DFT results

Task: estimate the HSE06 with spin–orbit coupling result for holes in TiRuSi [Pnma].
Answer: Seebeck coefficient at 600 K and a carrier concentration of 1e+18 cm⁻³ 3 uV/K, Seebeck coefficient at 600 K and a carrier concentration of 1e+19 cm⁻³ 5 uV/K, Seebeck coefficient at 600 K and a carrier concentration of 1e+20 cm⁻³ 22 uV/K and Seebeck coefficient at 600 K and a carrier concentration of 1e+21 cm⁻³ 44 uV/K

Task: estimate the HSE06 with spin–orbit coupling result for holes in orthorhombic magnesium germanium nitride [No. 33].
Answer: Seebeck coefficient at 600 K and a carrier concentration of 1e+18 cm⁻³ 669 uV/K, Seebeck coefficient at 600 K and a carrier concentration of 1e+19 cm⁻³ 471 uV/K, Seebeck coefficient at 600 K and a carrier concentration of 1e+20 cm⁻³ 282 uV/K and Seebeck coefficient at 600 K and a carrier concentration of 1e+21 cm⁻³ 135 uV/K

Q: What does HSE06 with spin–orbit coupling give for holes in Ca3P6O6N8 [No. 147]?
A: The Seebeck coefficient at 600 K and a carrier concentration of 1e+18 cm⁻³ is 675 uV/K, the Seebeck coefficient at 600 K and a carrier concentration of 1e+19 cm⁻³ is 476 uV/K, the Seebeck coefficient at 600 K and a carrier concentration of 1e+20 cm⁻³ is 279 uV/K and the Seebeck coefficient at 600 K and a carrier concentration of 1e+21 cm⁻³ is 93 uV/K.

Task: estimate the HSE06 with spin–orbit coupling result for holes in ε-HfH2 [I4/mmm].
Answer: Seebeck coefficient at 600 K and a carrier concentration of 1e+18 cm⁻³ -10 uV/K, Seebeck coefficient at 600 K and a carrier concentration of 1e+19 cm⁻³ -10 uV/K, Seebeck coefficient at 600 K and a carrier concentration of 1e+20 cm⁻³ -10 uV/K and Seebeck coefficient at 600 K and a carrier concentration of 1e+21 cm⁻³ -9 uV/K

Q: What does r2SCAN with spin–orbit coupling give for electron carriers in Cs2(N3)Br [No. 127]?
A: The Seebeck coefficient at 600 K and a carrier concentration of 1e+18 cm⁻³ is -551 uV/K, the Seebeck coefficient at 600 K and a carrier concentration of 1e+19 cm⁻³ is -354 uV/K, the Seebeck coefficient at 600 K and a carrier concentration of 1e+20 cm⁻³ is -174 uV/K and the Seebeck coefficient at 600 K and a carrier concentration of 1e+21 cm⁻³ is -78 uV/K.

Q: What does HSE06 with spin–orbit coupling give for electron carriers in Mg2TaN3 (magnesium tantalum nitride) [No. 15]?
A: The Seebeck coefficient at 600 K and a carrier concentration of 1e+18 cm⁻³ is -593 uV/K, the Seebeck coefficient at 600 K and a carrier concentration of 1e+19 cm⁻³ is -396 uV/K, the Seebeck coefficient at 600 K and a carrier concentration of 1e+20 cm⁻³ is -206 uV/K and the Seebeck coefficient at 600 K and a carrier concentration of 1e+21 cm⁻³ is -68 uV/K.

Q: What does HSE06 with spin–orbit coupling give for electron carriers in LaGaO3 (lanthanum gallium oxide) [No. 74]?
A: The Seebeck coefficient at 600 K and a carrier concentration of 1e+18 cm⁻³ is -470 uV/K, the Seebeck coefficient at 600 K and a carrier concentration of 1e+19 cm⁻³ is -275 uV/K and the Seebeck coefficient at 600 K and a carrier concentration of 1e+20 cm⁻³ is -108 uV/K.

Q: What does r2SCAN with spin–orbit coupling give for electron carriers in C5H6BiCl4N [No. 9]?
A: The Seebeck coefficient at 600 K and a carrier concentration of 1e+18 cm⁻³ is -682 uV/K, the Seebeck coefficient at 600 K and a carrier concentration of 1e+19 cm⁻³ is -484 uV/K, the Seebeck coefficient at 600 K and a carrier concentration of 1e+20 cm⁻³ is -287 uV/K and the Seebeck coefficient at 600 K and a carrier concentration of 1e+21 cm⁻³ is -95 uV/K.

Task: estimate the r2SCAN with spin–orbit coupling result for holes in Mg2ZrO4 (magnesium zirconium oxide) [No. 12].
Answer: Seebeck coefficient at 600 K and a carrier concentration of 1e+18 cm⁻³ 721 uV/K, Seebeck coefficient at 600 K and a carrier concentration of 1e+19 cm⁻³ 523 uV/K, Seebeck coefficient at 600 K and a carrier concentration of 1e+20 cm⁻³ 331 uV/K and Seebeck coefficient at 600 K and a carrier concentration of 1e+21 cm⁻³ 180 uV/K

Task: estimate the r2SCAN with spin–orbit coupling result for electron carriers in LiNO3·3H2O [No. 63].
Answer: Seebeck coefficient at 600 K and a carrier concentration of 1e+18 cm⁻³ -726 uV/K, Seebeck coefficient at 600 K and a carrier concentration of 1e+19 cm⁻³ -528 uV/K, Seebeck coefficient at 600 K and a carrier concentration of 1e+20 cm⁻³ -330 uV/K and Seebeck coefficient at 600 K and a carrier concentration of 1e+21 cm⁻³ -141 uV/K

Task: estimate the r2SCAN with spin–orbit coupling result for holes in Li2TiSiO5 (lithium titanosilicate) [No. 129].
Answer: Seebeck coefficient at 600 K and a carrier concentration of 1e+18 cm⁻³ 657 uV/K, Seebeck coefficient at 600 K and a carrier concentration of 1e+19 cm⁻³ 460 uV/K, Seebeck coefficient at 600 K and a carrier concentration of 1e+20 cm⁻³ 267 uV/K and Seebeck coefficient at 600 K and a carrier concentration of 1e+21 cm⁻³ 114 uV/K

Task: estimate the r2SCAN with spin–orbit coupling result for electrons in In2F3 [C2/m].
Answer: Seebeck coefficient at 600 K and a carrier concentration of 1e+18 cm⁻³ -536 uV/K, Seebeck coefficient at 600 K and a carrier concentration of 1e+19 cm⁻³ -339 uV/K, Seebeck coefficient at 600 K and a carrier concentration of 1e+20 cm⁻³ -159 uV/K and Seebeck coefficient at 600 K and a carrier concentration of 1e+21 cm⁻³ -47 uV/K

Q: What does HSE06 with spin–orbit coupling give for electron carriers in LaWBO6 [No. 4]?
A: The Seebeck coefficient at 600 K and a carrier concentration of 1e+18 cm⁻³ is -747 uV/K, the Seebeck coefficient at 600 K and a carrier concentration of 1e+19 cm⁻³ is -549 uV/K, the Seebeck coefficient at 600 K and a carrier concentration of 1e+20 cm⁻³ is -350 uV/K and the Seebeck coefficient at 600 K and a carrier concentration of 1e+21 cm⁻³ is -154 uV/K.

Q: What does HSE06 with spin–orbit coupling give for electron carriers in huntite (CaMg3(CO3)4)?
A: The Seebeck coefficient at 600 K and a carrier concentration of 1e+18 cm⁻³ is -689 uV/K, the Seebeck coefficient at 600 K and a carrier concentration of 1e+19 cm⁻³ is -491 uV/K, the Seebeck coefficient at 600 K and a carrier concentration of 1e+20 cm⁻³ is -296 uV/K and the Seebeck coefficient at 600 K and a carrier concentration of 1e+21 cm⁻³ is -125 uV/K.

Task: estimate the r2SCAN with spin–orbit coupling result for holes in olivine-type Mg2SiS4.
Answer: Seebeck coefficient at 600 K and a carrier concentration of 1e+18 cm⁻³ 617 uV/K, Seebeck coefficient at 600 K and a carrier concentration of 1e+19 cm⁻³ 420 uV/K, Seebeck coefficient at 600 K and a carrier concentration of 1e+20 cm⁻³ 233 uV/K and Seebeck coefficient at 600 K and a carrier concentration of 1e+21 cm⁻³ 108 uV/K

Q: What does HSE06 with spin–orbit coupling give for electron carriers in In2AlAs3 (indium aluminum arsenide) [No. 119]?
A: The Seebeck coefficient at 600 K and a carrier concentration of 1e+18 cm⁻³ is -252 uV/K and the Seebeck coefficient at 600 K and a carrier concentration of 1e+19 cm⁻³ is -98 uV/K.

Task: estimate the r2SCAN with spin–orbit coupling result for electron carriers in Sr2Mg3H10 (strontium magnesium hydride) [No. 12].
Answer: Seebeck coefficient at 600 K and a carrier concentration of 1e+18 cm⁻³ -596 uV/K, Seebeck coefficient at 600 K and a carrier concentration of 1e+19 cm⁻³ -398 uV/K, Seebeck coefficient at 600 K and a carrier concentration of 1e+20 cm⁻³ -205 uV/K and Seebeck coefficient at 600 K and a carrier concentration of 1e+21 cm⁻³ -66 uV/K

Q: What does r2SCAN with spin–orbit coupling give for electrons in TaN [P-62m] (remark: The undoped crystal's own electrons and holes change the coefficient by 10 μV/K or more up to 10²⁰ per cm³ at 300 K, up to 10²¹ at 600 K and up to 10²¹ at 900 K, and the second set's often at heavier doping and lower temperature too. Those values hang on the overlap, and on giving electrons and holes the same relaxation time. r2SCAN can close a real gap. HSE06 gives these bands no gap)?
A: The Seebeck coefficient at 600 K and a carrier concentration of 1e+18 cm⁻³ is -2 uV/K, the Seebeck coefficient at 600 K and a carrier concentration of 1e+19 cm⁻³ is -2 uV/K, the Seebeck coefficient at 600 K and a carrier concentration of 1e+20 cm⁻³ is -2 uV/K and the Seebeck coefficient at 600 K and a carrier concentration of 1e+21 cm⁻³ is -4 uV/K.

Q: What does HSE06 hybrid DFT give for holes in Tb2SnS5 (terbium tin sulfide) [No. 55]?
A: The Seebeck coefficient at 600 K and a carrier concentration of 1e+18 cm⁻³ is 660 uV/K, the Seebeck coefficient at 600 K and a carrier concentration of 1e+19 cm⁻³ is 463 uV/K, the Seebeck coefficient at 600 K and a carrier concentration of 1e+20 cm⁻³ is 272 uV/K and the Seebeck coefficient at 600 K and a carrier concentration of 1e+21 cm⁻³ is 117 uV/K.

Task: estimate the HSE06 with spin–orbit coupling result for holes in SrAlH5 (strontium aluminum hydride) [No. 57].
Answer: Seebeck coefficient at 600 K and a carrier concentration of 1e+18 cm⁻³ 586 uV/K, Seebeck coefficient at 600 K and a carrier concentration of 1e+19 cm⁻³ 392 uV/K, Seebeck coefficient at 600 K and a carrier concentration of 1e+20 cm⁻³ 229 uV/K and Seebeck coefficient at 600 K and a carrier concentration of 1e+21 cm⁻³ 151 uV/K

Task: estimate the HSE06 with spin–orbit coupling result for holes in YBi2O4Cl [No. 123].
Answer: Seebeck coefficient at 600 K and a carrier concentration of 1e+18 cm⁻³ 659 uV/K, Seebeck coefficient at 600 K and a carrier concentration of 1e+19 cm⁻³ 461 uV/K, Seebeck coefficient at 600 K and a carrier concentration of 1e+20 cm⁻³ 268 uV/K and Seebeck coefficient at 600 K and a carrier concentration of 1e+21 cm⁻³ 115 uV/K

Q: What does r2SCAN with spin–orbit coupling give for holes in Zn2P2Se6 (zinc phosphorus triselenide) [No. 148]?
A: The Seebeck coefficient at 600 K and a carrier concentration of 1e+18 cm⁻³ is 663 uV/K, the Seebeck coefficient at 600 K and a carrier concentration of 1e+19 cm⁻³ is 465 uV/K, the Seebeck coefficient at 600 K and a carrier concentration of 1e+20 cm⁻³ is 267 uV/K and the Seebeck coefficient at 600 K and a carrier concentration of 1e+21 cm⁻³ is 88 uV/K.

Task: estimate the r2SCAN with spin–orbit coupling result for holes in ZnTa2O6 (zinc tantalate) [No. 44].
Answer: Seebeck coefficient at 600 K and a carrier concentration of 1e+18 cm⁻³ 737 uV/K, Seebeck coefficient at 600 K and a carrier concentration of 1e+19 cm⁻³ 539 uV/K, Seebeck coefficient at 600 K and a carrier concentration of 1e+20 cm⁻³ 342 uV/K and Seebeck coefficient at 600 K and a carrier concentration of 1e+21 cm⁻³ 152 uV/K

Q: What does HSE06 with spin–orbit coupling give for holes in LaPdSb [P63/mmc]?
A: The Seebeck coefficient at 600 K and a carrier concentration of 1e+18 cm⁻³ is -13 uV/K, the Seebeck coefficient at 600 K and a carrier concentration of 1e+19 cm⁻³ is -12 uV/K and the Seebeck coefficient at 600 K and a carrier concentration of 1e+20 cm⁻³ is 1 uV/K.

Q: What does r2SCAN with spin–orbit coupling give for electron carriers in SrAl2(PO4)2F2 [No. 19]?
A: The Seebeck coefficient at 600 K and a carrier concentration of 1e+18 cm⁻³ is -532 uV/K, the Seebeck coefficient at 600 K and a carrier concentration of 1e+19 cm⁻³ is -336 uV/K, the Seebeck coefficient at 600 K and a carrier concentration of 1e+20 cm⁻³ is -152 uV/K and the Seebeck coefficient at 600 K and a carrier concentration of 1e+21 cm⁻³ is -39 uV/K.

Q: What does HSE06 with spin–orbit coupling give for electron carriers in ilmenite sodium metaantimonate [No. 148]?
A: The Seebeck coefficient at 600 K and a carrier concentration of 1e+18 cm⁻³ is -470 uV/K, the Seebeck coefficient at 600 K and a carrier concentration of 1e+19 cm⁻³ is -275 uV/K and the Seebeck coefficient at 600 K and a carrier concentration of 1e+20 cm⁻³ is -108 uV/K.

Q: What does HSE06 with spin–orbit coupling give for holes in AgGa5Te8 [C2]?
A: The Seebeck coefficient at 600 K and a carrier concentration of 1e+18 cm⁻³ is 528 uV/K, the Seebeck coefficient at 600 K and a carrier concentration of 1e+19 cm⁻³ is 352 uV/K, the Seebeck coefficient at 600 K and a carrier concentration of 1e+20 cm⁻³ is 190 uV/K and the Seebeck coefficient at 600 K and a carrier concentration of 1e+21 cm⁻³ is 58 uV/K.

Q: What does r2SCAN with spin–orbit coupling give for holes in Ba2PrSbO6 [No. 225]?
A: The Seebeck coefficient at 600 K and a carrier concentration of 1e+18 cm⁻³ is 831 uV/K, the Seebeck coefficient at 600 K and a carrier concentration of 1e+19 cm⁻³ is 633 uV/K, the Seebeck coefficient at 600 K and a carrier concentration of 1e+20 cm⁻³ is 435 uV/K and the Seebeck coefficient at 600 K and a carrier concentration of 1e+21 cm⁻³ is 238 uV/K.

Q: What does r2SCAN with spin–orbit coupling give for electron carriers in La2SiO5 (lanthanum monosilicate) [No. 15]?
A: The Seebeck coefficient at 600 K and a carrier concentration of 1e+18 cm⁻³ is -646 uV/K, the Seebeck coefficient at 600 K and a carrier concentration of 1e+19 cm⁻³ is -448 uV/K, the Seebeck coefficient at 600 K and a carrier concentration of 1e+20 cm⁻³ is -260 uV/K and the Seebeck coefficient at 600 K and a carrier concentration of 1e+21 cm⁻³ is -110 uV/K.

Q: What does HSE06 with spin–orbit coupling give for electron carriers in SrZrV2O8 (strontium zirconium vanadium oxide) [No. 12]?
A: The Seebeck coefficient at 600 K and a carrier concentration of 1e+18 cm⁻³ is -624 uV/K, the Seebeck coefficient at 600 K and a carrier concentration of 1e+19 cm⁻³ is -426 uV/K, the Seebeck coefficient at 600 K and a carrier concentration of 1e+20 cm⁻³ is -233 uV/K and the Seebeck coefficient at 600 K and a carrier concentration of 1e+21 cm⁻³ is -66 uV/K.

Q: What does HSE06 with spin–orbit coupling give for holes in LiMo2O5(AsO4) [No. 59]?
A: The Seebeck coefficient at 600 K and a carrier concentration of 1e+18 cm⁻³ is 799 uV/K, the Seebeck coefficient at 600 K and a carrier concentration of 1e+19 cm⁻³ is 601 uV/K, the Seebeck coefficient at 600 K and a carrier concentration of 1e+20 cm⁻³ is 403 uV/K and the Seebeck coefficient at 600 K and a carrier concentration of 1e+21 cm⁻³ is 209 uV/K.

Task: estimate the r2SCAN with spin–orbit coupling result for holes in rhombohedral yttrium oxide fluoride [No. 166].
Answer: Seebeck coefficient at 600 K and a carrier concentration of 1e+18 cm⁻³ 788 uV/K, Seebeck coefficient at 600 K and a carrier concentration of 1e+19 cm⁻³ 590 uV/K, Seebeck coefficient at 600 K and a carrier concentration of 1e+20 cm⁻³ 392 uV/K and Seebeck coefficient at 600 K and a carrier concentration of 1e+21 cm⁻³ 195 uV/K